First-principles data

| formula | case | theory | mean tellurium–carboxyl oxygen bond length [Å] | average Te=O bond length [Å] | Te–O(H) bond length (avg.) [Å] | number of hydrogen bonds accepted from the solute by outer-shell water molecules | number of hydrogen bonds donated to the solute by outer-shell water molecules |
|---|---|---|---|---|---|---|---|
| aqueous [TeO(C3H2O4)(OH)4]²⁻ | octahedral, singlet, ligand bound by 1 carboxyl O; ligand, in any protonation state: malonate | B3LYP-D4/C-PCM with 12 explicit outer waters | 2.120 | 1.869 | 1.977 | 2 | 10 |